| formula | system | functional | remark | result |
|---|---|---|---|---|
| clean W(100) | one impact of a neutral 25 eV He atom, incident along the normal, on a line that passes 0.70 Å from W at the top and 1.64 Å from W 1.5 Å below the top, slab at 0 K | r2SCAN molecular dynamics | one trajectory, not a mean | end-of-run kinetic energy of the non-escaping atoms at t = 101 fs 0.36 eV; end-of-run PE gain (after 101 fs) 0.65 eV; E_diss (damping into the surrounding solid, end of the 101 fs run) 0.04 eV |
| Cl-passivated 2×1 Si(100) surface with each dimer atom capped by a single Cl | one impact of a neutral 25 eV Ar atom, incident along the normal, aimed at a point 0.1 Å from the highest Si atom, on a line that passes 0.75 Å from Cl 1.9 Å above the top and 0.10 Å from Si at the top, slab at 0 K | r2SCAN molecular dynamics | one trajectory, not a mean | end-of-run kinetic energy of the non-escaping atoms at t = 449 fs 6.64 eV; end-of-run PE gain (after 449 fs) 10.02 eV; E_diss (damping into the surrounding solid, end of the 449 fs run) 7.73 eV |
| clean Pt(111) | one impact of a neutral 6.8 eV Xe atom, approach at 30° from perpendicular, extrapolated incoming path passing two first-layer Pt atoms at 1.18 and 1.58 Å, target temperature 0 K | r2SCAN molecular dynamics | one trajectory, not a mean | end-of-run kinetic energy of the non-escaping atoms at t = 405 fs 1.22 eV; end-of-run PE gain (after 405 fs) 1.66 eV; E_diss (damping into the surrounding solid, end of the 405 fs run) 1.32 eV |